[harmonic transition-state theory on rev-vdW-DF2] reaction Sc(Me-amd)Cp2* → ScCp2* + Me-amd* on Al/Sc-terminated Al3Sc(111) precovered with 6.9 H per nm², 2.03 nm² cell, Me-amd: N,N'-dimethylacetamidinate (remark: this method missed its lab check on clean surfaces' barriers; the search may have missed a lower arrangement of the layer; any barrier to entering the layer is left out; only an estimate, as no saddle converged; may be too fast, as any rise to the separated fragments isn't counted; further bonds break past the saddle): base-10 logarithm of the reaction probability per incident gas molecule at 300 °C, if not blocked by the layer = -9.6
[HSE06] monoclinic ZrO2 (P21/c, no. 14), Ge on the Zr site neighboring C on the O site, ground-state structure at each charge state q (remark: not checked against measurements): formation energy change ΔE_form at the VBM for defect charge +2 and a -1.5% hydrostatic change in cell volume = 118 meV, formation energy change ΔE_form at the VBM for defect charge +2 and a +1.5% hydrostatic change in cell volume = -149 meV, formation energy at -2% (001) biaxial strain relative to the unstrained crystal, charge state +2, Fermi level at the valence band maximum = -280 meV, formation energy at +2% (001) biaxial strain relative to the unstrained crystal, charge state +2, Fermi level at the valence band maximum = -62 meV, formation energy relative to the unstrained crystal at -1% strain under [100] uniaxial stress, charge +2, Fermi energy at the valence band edge = -85 meV, formation energy relative to the unstrained crystal at +1% strain under [100] uniaxial stress, charge +2, Fermi energy at the valence band edge = 76 meV
[r2SCAN + Kubo-Greenwood on PBEsol geometries] CoSi2 (Fm-3m, no. 225), random substitution of cobalt by copper, Co-site fraction 36%, overall site fraction 12.1/100, no phonons, direction-averaged (remark: the extrapolation to zero broadening is over 20% unsure): ρ_0 = 19.4 uOhm cm, residual resistivity per unit defect concentration = 1.6 μΩ cm per % of sites
[rev-vdW-DF2] subsurface F_i in ZrSi2(021) (Si termination), axes c < a < b, the most weakly bound atom of an adsorbed layer of 4.9 F atoms/nm² (3 per cell), with the others left on the surface, most stable site 2.58 to 5.16 Å deep (remark: this method missed its lab check on pure metals): energy with respect to surface-adsorbed F = 2.72 eV